First-principles data

PBE+D3(BJ) gives a sheet of CuSe (P4/nmm) (4 layers) a workfunction of 5.50 eV.
HSE06@PBE gives the (001) surface of diamond cubic Si (Fd-3m) (8.2 Å film, hydrogen-capped) a conduction band minimum below the vacuum level of 3.38 eV.
DFT-PBEsol predicts that a (11-20) film of CoCu (about 7 Å thick) has a density of states within about 0.2 eV of the Fermi energy of 1.143 states/eV per atom, a spin polarization near E$_F$ of -70.01 % and a largest atomic spin magnetic moment of 1.846 Bohr magnetons.
DFT-PBE predicts that La$_2$SO$_6$ (#15) (remark: doubtful: it includes the strain energy of another functional's geometry) has an E$_{form}$ of -2.64 eV atom⁻¹.
RPBE+D3 predicts that the (010) surface of Sb2SeTe2 (Cm) (6.3 Å film) has a workfunction of 4.31 eV.
PET-OMat-S+D3(BJ) (machine-learned potential) predicts that a Zr$_\text{In}$ center in rh-In$_2$O$_3$ (1 in 12) has a substitution energy E$_{sub}$ of -4.34 eV.
DFT-PBE gives a freestanding sheet of TiSnS$_4$ (#10) (4 layers) a workfunction of 6.27 eV.
DFT-PBEsol predicts that a TaSi$_2$(001) slab (#139) (8.2 Å film) has a workfunction of 4.19 eV. When TaSi2 (P6222) is measured, the work function is 4.71 eV (298 K).
PBE+D3 gives a GeSiO$_4$(110) slab (#20) (5.1 Å film) (remark: doubtful: it includes the strain energy of another functional's geometry) a specific surface energy of 0.65 J/m².
DFT-r2SCAN gives a W$_\text{Ti}$ center in TiMoAl$_4$ (#38) (under -1% of biaxial strain in the (010) plane (on the ordered crystal's own axes), 25% W) a density of states within about 0.4 eV of the Fermi energy of 0.564 states/eV per atom.
DFT-PBEsol predicts that Ti$_3$NbSi$_4$ (#47) has a cell parameter a of 3.565 Å, a unit-cell edge length b of 4.312 Å, a lattice parameter c of 7.560 Å, a crystallographic density D$_x$ of 4.985 g/cm³, a nearest-neighbor distance averaged over all atoms of 2.590 Å and a mean interatomic distance between niobium and its 12 nearest neighbouring atoms of 2.765 Å.
PET-OMAD-S (machine-learned potential) predicts that In$_5$As$_2$Sb$_3$ (#119) has a min. optical phonon freq. at Γ (imag. as negative) of 35.78 cm^-1.